First-principles data

formula; symmetry; system; functional; result
Hf3C2N; C2/m; -; DFT-r2SCAN; "calculated density 13.01 g/cm³; energy above the convex hull of competing phases -4 meV per atom; crystal binding energy relative to isolated atoms 7.94 eV/atom; N(EF) 0.17 per eV per atom"
CaAsP2; P-1; -; DFT-r2SCAN; volume per atom 21 A^3/atom
Y2Ge2O7 (yttrium pyrogermanate); C2/m; gap: G0W0; derived from HSE06, and from the Bethe-Salpeter equation (on r2SCAN's bands, from G0W0's gap), with any spin-orbit correction; optical gap (first bright exciton, SOC-corrected) 6.19 eV
(110)-oriented WMo2Re surface; Fm-3m; -; DFT-r2SCAN; work function φ 4.7 eV